Calculated properties

Compound, Symmetry, Functional, Remark, Result
orthorhombic zinc germanium dinitride, Pna21, r2SCAN+rVV10, no self-trapped carrier was found, stabilisation energy of the self-trapped hole relative to the delocalised hole 0.00 eV
trigonal ordered Cd0.2Zn0.8Te, P3m1, r2SCAN+rVV10, no self-trapped carrier was found, stabilisation energy of the self-trapped hole relative to the delocalised hole 0.00 eV
trigonal BiGeTe3, P-31m, r2SCAN+rVV10, no self-trapped carrier was found, stabilisation energy of the self-trapped hole relative to the delocalised hole 0.00 eV
Cu3PS4, Pmn21, r2SCAN meta-GGA, no self-trapped carrier was found, stabilisation energy of the self-trapped hole relative to the delocalised hole 0.00 eV
tetragonal MgHgZn2S4, I-42m, r2SCAN meta-GGA, no self-trapped carrier was found, stabilisation energy of the self-trapped hole relative to the delocalised hole 0.00 eV
wurtsalt ZnZrN2, -, r2SCAN+rVV10, no self-trapped carrier was found, stabilisation energy of the self-trapped hole relative to the delocalised hole 0.00 eV
trigonal MgZn2P2, P-3m1, r2SCAN+rVV10, no self-trapped carrier was found, stabilisation energy of the self-trapped hole relative to the delocalised hole 0.00 eV
monoclinic Li3CuMg8In4S16, Cm, r2SCAN meta-GGA, -, stabilisation energy of the self-trapped hole relative to the delocalised hole 0.27 eV; STH level depth 0.58 eV
chalcopyrite zinc silicon diphosphide, I-42d, r2SCAN meta-GGA, no self-trapped carrier was found, stabilisation energy of the self-trapped hole relative to the delocalised hole 0.00 eV
monoclinic aluminium tantalate, C2/m, r2SCAN meta-GGA, -, stabilisation energy of the self-trapped hole relative to the delocalised hole 0.717 eV; STH level depth 2.12 eV
tetragonal AgZn2InTe4, I-42m, r2SCAN meta-GGA, no self-trapped carrier was found, stabilisation energy of the self-trapped hole relative to the delocalised hole 0.00 eV
tetragonal BeZnSi2P4, I-4, r2SCAN meta-GGA, no self-trapped carrier was found, stabilisation energy of the self-trapped hole relative to the delocalised hole 0.00 eV
tetragonal RaGaAlSe4, P4/nbm, r2SCAN+rVV10, no self-trapped carrier was found, stabilisation energy of the self-trapped hole relative to the delocalised hole 0.00 eV
NaCu2NbS4, Ama2, r2SCAN meta-GGA, no self-trapped carrier was found, stabilisation energy of the self-trapped hole relative to the delocalised hole 0.00 eV
tetragonal TiSnO4, P-421m, r2SCAN meta-GGA, -, stabilisation energy of the self-trapped hole relative to the delocalised hole 0.278 eV; STH level depth 1.28 eV
Ag2InGaO4, P2/m, r2SCAN+rVV10, no self-trapped carrier was found, stabilisation energy of the self-trapped hole relative to the delocalised hole 0.00 eV
Al4SnC4, P63mc, r2SCAN meta-GGA, no self-trapped carrier was found, stabilisation energy of the self-trapped hole relative to the delocalised hole 0.00 eV
cubic ordered Mg0.75Zn0.25S, P-43m, r2SCAN meta-GGA, no self-trapped carrier was found, stabilisation energy of the self-trapped hole relative to the delocalised hole 0.00 eV
tetragonal cuprous azide, I41/amd, r2SCAN+rVV10, no self-trapped carrier was found, stabilisation energy of the self-trapped hole relative to the delocalised hole 0.00 eV
AgSbSe, Pnma, r2SCAN meta-GGA, no self-trapped carrier was found, stabilisation energy of the self-trapped hole relative to the delocalised hole 0.00 eV
tetragonal Cd4BeTe5, I-4, r2SCAN+rVV10, no self-trapped carrier was found, stabilisation energy of the self-trapped hole relative to the delocalised hole 0.00 eV
tetragonal Al2CS, I-42d, r2SCAN meta-GGA, no self-trapped carrier was found, stabilisation energy of the self-trapped hole relative to the delocalised hole 0.00 eV
β-tellurium(VI) oxide, -, r2SCAN meta-GGA, -, stabilisation energy of the self-trapped hole relative to the delocalised hole 0.474 eV; STH level depth 1.44 eV
orthorhombic BaMg2O3, Immm, r2SCAN meta-GGA, -, stabilisation energy of the self-trapped hole relative to the delocalised hole 0.39 eV; STH level depth 1.49 eV; energy level above the VBM of a hole self-trapped on O 1.49 eV